Simulation summary

- ZnMn3Cr8S16 (zinc manganese chromium sulfide) (R3m, #160): DFT-r2SCAN fully spin-polarised energy range at the top of the valence band 0.14 eV, width of the fully spin-polarized energy window above the CBM 0.03 eV
- Cs3AcF7 (cesium actinium fluoride) (Cm, #8): DFT-r2SCAN fully spin-polarised energy range at the top of the valence band 0.02 eV, width of the fully spin-polarized energy window above the CBM 5.62 eV
- LiGdCl4 (I41/a): DFT-r2SCAN fully spin-polarised energy range at the top of the valence band 0.02 eV, width of the fully spin-polarized energy window above the CBM 1.27 eV
- CsKAgF6 (cesium potassium silver fluoride) (C2, #5): DFT-r2SCAN fully spin-polarised energy range at the top of the valence band 1.03 eV, width of the fully spin-polarized energy window above the CBM 0.32 eV
- CrO12P3Ti (P1, #1): r2SCAN+U fully spin-polarised energy range at the top of the valence band 0.12 eV, width of the fully spin-polarized energy window above the CBM 1.63 eV
- Y6AmO12 (yttrium americium oxide) (R-3, #148): DFT-r2SCAN fully spin-polarised energy range at the top of the valence band 0.21 eV, width of the fully spin-polarized energy window above the CBM 1.55 eV
- C12H8Eu2N4O14 (C2/c, #15): r2SCAN+rVV10 fully spin-polarised energy range at the top of the valence band 0.03 eV, width of the fully spin-polarized energy window above the CBM 3.10 eV
- RbNaUCl6 (P-31c): r2SCAN+U fully spin-polarised energy range at the top of the valence band 1.57 eV, width of the fully spin-polarized energy window above the CBM 0.91 eV
- Mn3Fe2O8 (manganese iron oxide) (C2/m, #12): r2SCAN+U fully spin-polarised energy range at the top of the valence band 0.96 eV, width of the fully spin-polarized energy window above the CBM 0.53 eV
- InAl2CrS6 (indium aluminum chromium sulfide) (C2/c, #15): DFT-r2SCAN fully spin-polarised energy range at the top of the valence band 0.03 eV, width of the fully spin-polarized energy window above the CBM 0.43 eV
- Na2PbPuCl8 (sodium lead plutonium chloride) (P2/m, #10): r2SCAN+U fully spin-polarised energy range at the top of the valence band 0.00 eV, width of the fully spin-polarized energy window above the CBM 1.10 eV
- CrPO4·H2O (C2/c, #15): r2SCAN+U fully spin-polarised energy range at the top of the valence band 0.95 eV, width of the fully spin-polarized energy window above the CBM 1.04 eV
- C14H14CuN4O8 (P-1): r2SCAN+rVV10 fully spin-polarised energy range at the top of the valence band 0.77 eV, width of the fully spin-polarized energy window above the CBM 1.78 eV
- Mg30MnVO32 (magnesium manganese vanadium oxide) (P4/mmm, #123): r2SCAN+U fully spin-polarised energy range at the top of the valence band 1.02 eV, width of the fully spin-polarized energy window above the CBM 0.03 eV
- CuKNaO10Si4 (P-1, #2): r2SCAN+U fully spin-polarised energy range at the top of the valence band 0.32 eV, width of the fully spin-polarized energy window above the CBM 1.69 eV
- K3MoF8 (potassium molybdenum fluoride) (C2/c, #15): r2SCAN+U fully spin-polarised energy range at the top of the valence band 1.57 eV, width of the fully spin-polarized energy window above the CBM 0.30 eV
- BaVO(H2PO4)(PO4)·H2O (P21/c, #14): r2SCAN+U fully spin-polarised energy range at the top of the valence band 1.52 eV, width of the fully spin-polarized energy window above the CBM 0.75 eV
- K2MgNp3O12 (potassium magnesium neptunium oxide) (P-1, #2): r2SCAN+U fully spin-polarised energy range at the top of the valence band 0.04 eV, width of the fully spin-polarized energy window above the CBM 0.01 eV
- CePtSb (F-43m): r2SCAN+rVV10 fully spin-polarised energy range at the top of the valence band 0.38 eV, width of the fully spin-polarized energy window above the CBM 0.12 eV
- NpV2PoO8 (Cm): r2SCAN+U fully spin-polarised energy range at the top of the valence band 3.10 eV, width of the fully spin-polarized energy window above the CBM 0.23 eV
- Co2Cr8CuFeS16 (R3m, #160): DFT-r2SCAN fully spin-polarised energy range at the top of the valence band 0.12 eV, width of the fully spin-polarized energy window above the CBM 0.66 eV
- Na2Pb3PaSe6 (sodium lead protactinium selenide) (C2/m, #12): r2SCAN+rVV10 fully spin-polarised energy range at the top of the valence band 1.02 eV, width of the fully spin-polarized energy window above the CBM 0.20 eV
- C8H8N6NiS2 (P21/c, #14): r2SCAN+rVV10 fully spin-polarised energy range at the top of the valence band 0.33 eV, width of the fully spin-polarized energy window above the CBM 2.07 eV
- CsRb2CeCl6 (P21/c): r2SCAN+U fully spin-polarised energy range at the top of the valence band 2.24 eV, width of the fully spin-polarized energy window above the CBM 0.83 eV
- Mg2ScUO6 (R3): r2SCAN+U fully spin-polarised energy range at the top of the valence band 1.20 eV, width of the fully spin-polarized energy window above the CBM 0.21 eV
- Na2AgHgF8 (P-1): DFT-r2SCAN fully spin-polarised energy range at the top of the valence band 0.62 eV, width of the fully spin-polarized energy window above the CBM 0.49 eV
- B6MnO18Sr6Y (P-1, #2): r2SCAN+U fully spin-polarised energy range at the top of the valence band 0.78 eV, width of the fully spin-polarized energy window above the CBM 2.03 eV
- CeCl4La3O4 (Pmm2, #25): r2SCAN+U fully spin-polarised energy range at the top of the valence band 2.70 eV, width of the fully spin-polarized energy window above the CBM 0.23 eV
- GdMnCl6 (C2): r2SCAN+U+rVV10 fully spin-polarised energy range at the top of the valence band 0.81 eV, width of the fully spin-polarized energy window above the CBM 2.68 eV
- C26H24CoN10O4S4 (P-1, #2): r2SCAN+rVV10 fully spin-polarised energy range at the top of the valence band 0.43 eV, width of the fully spin-polarized energy window above the CBM 0.00 eV
- wesselsite (strontium copper tetrasilicate): r2SCAN+U fully spin-polarised energy range at the top of the valence band 0.61 eV, width of the fully spin-polarized energy window above the CBM 1.68 eV
- GdAg2CrO4 (gadolinium silver chromium oxide) (P-3m1, #164): r2SCAN+U fully spin-polarised energy range at the top of the valence band 0.24 eV, width of the fully spin-polarized energy window above the CBM 0.41 eV